IrCo4Sc5 (space group No. 123) / r2SCAN + spin-orbit coupling / orbital moment per Ir atom (M ∥ c): 0.010 μ_B / Ir orbital moment for magnetization along the a axis: 0.002 μ_B